Ge_Zn-H complex near the a-HfO<sub>2</sub>/a-InGaZn<sub>4</sub>O<sub>7</sub> interface (2.3 Å deep in a-InGaZn<sub>4</sub>O<sub>7</sub>, measured from interface 1) was studied in HSE06 (remark: one site in one model; binding against interstitial H probably comes from the glass's unlike sites, not an attraction; not checked against measurements), where its binding energy (positive if bound) relative to interstitial H 5.8 Å into the amorphous InGaZn<sub>4</sub>O<sub>7</sub>, Fermi level at mid-gap of amorphous InGaZn<sub>4</sub>O<sub>7</sub> equals 0.65 eV.